harmonic transition-state theory on r²SCAN+rVV10//rev-vdW-DF2 predicts that the reaction H2* → 2 H* on Ru(0001) precovered with 1.3 cymene per nm² (1.59 nm² cell, cymene: p-cymene) (remark: the same calculation in rev-vdW-DF2 missed its lab check on clean surfaces' barriers; any barrier to entering the layer is left out) has a log10 of the probability of reaction per impinging gas molecule at 300 °C, provided the layer does not block it of 0.0.
harmonic transition-state theory on rev-vdW-DF2 gives RhCl(CO)2* → RhCl(CO)* + CO* on Rh(211) precovered with 5.6 Al atoms/nm² (surface cell area 1.07 nm²) (remark: this method missed its lab check on clean surfaces' barriers; may be too fast, as any rise to the separated fragments isn't counted) a base-10 logarithm of the reactive sticking coefficient at 300 °C of 0.0.
harmonic transition-state theory on rev-vdW-DF2 predicts that the reaction Mo(PhEt)2* → Mo(cyclo[C(CHCH3)CHCHCHCHCH])(PhEt)* + H* on Mo(110) precovered with 9.1 CO per nm² (1.75 nm² cell, PhEt: ethylbenzene) (remark: this method missed its lab check on clean surfaces' barriers; any barrier to entering the layer is left out; may be too fast, as any rise to the separated fragments isn't counted) has a log10 of the probability of reaction per impinging gas molecule at 300 °C, provided the layer does not block it of 0.0.
harmonic transition-state theory on optB88-vdW//rev-vdW-DF2 gives the reaction Ir(acac)(CO)2* → Ir(CH3C(O)CC(CH3)O)(CO)2* + H* on Ir(211) precovered with 5.5 H per nm² (1.82 nm² cell, acac: acetylacetonate) (remark: the same calculation in rev-vdW-DF2 missed its lab check on clean surfaces' barriers; the barrier may be far too high, as the path may not begin at the reactant's lowest pose; may be too fast, as any rise to the separated fragments isn't counted) a log10 of the probability of reaction per impinging gas molecule at 300 °C, provided the layer does not block it of 0.0.